Q: What does PW91 give for a neutral O interstitial in Zr3Ag [Pm-3m] (32-atom cell)?
A: The density of states within about 0.4 eV of the Fermi level is 1.173 states/eV per atom.

Task: estimate the GGA-PBEsol result for N-site O in Li3N-type sodium nitride (12.5% O).
Answer: density of states within about 0.4 eV of the Fermi level 0.098 states/eV per atom

Q: What does r²SCAN+D3(BJ) give for W-site Bi in NbW2MoSe8 [No. 187] (25% Bi)?
A: The density of states within about 0.4 eV of the Fermi level is 0.294 states/eV per atom.

Q: What does GGA-PBEsol give for Tl2SbBi [No. 123]?
A: The density of states within about 0.4 eV of the Fermi level is 0.529 states/eV per atom.

Task: estimate the r2SCAN meta-GGA result for TiZrCN [No. 99].
Answer: density of states within about 0.4 eV of the Fermi level 0.254 states/eV per atom

Task: estimate the GGA-PBEsol result for Pt-site Au in L10 NiPt (1 in 16).
Answer: density of states within about 0.4 eV of the Fermi level 1.443 states/eV per atom, spin polarisation near the Fermi level -37.43 %, net spin moment of the cell 15.66 μB and largest spin moment on one atom 0.676 μB

Q: What does GGA-PBE give for Hf-site Zr (site 1 of 3) in ordered Hf1.5Ti0.5CN [No. 160] (16.7% Zr)?
A: The density of states within about 0.4 eV of the Fermi level is 0.260 states/eV per atom.

Task: estimate the GGA-PBE result for a neutral vacancy on the Ti sublattice in TiTaNbC3 [No. 107] (30-atom cell).
Answer: density of states within about 0.4 eV of the Fermi level 0.283 states/eV per atom

Task: estimate the GGA-PBE result for a neutral Cu interstitial in CuAlSnO4 [Imma] (28-atom cell) (remark: doubtful).
Answer: density of states within about 0.4 eV of the Fermi level 0.207 states/eV per atom and spin polarisation near the Fermi level -47.27 %

Q: What does DFT-LDA give for ScB2 (scandium diboride) [No. 65]?
A: The density of states within about 0.4 eV of the Fermi level is 0.304 states/eV per atom.

Task: estimate the GGA-PBEsol result for Al-site Sn in ordered Al0.25Ga0.75As [No. 221] (1 in 4).
Answer: density of states within about 0.4 eV of the Fermi level 0.464 states/eV per atom

Task: estimate the GGA-PBEsol result for Zn-site Li (4-fold site) in NaZn4As3 [No. 166] (25% Li).
Answer: density of states within about 0.4 eV of the Fermi level 0.291 states/eV per atom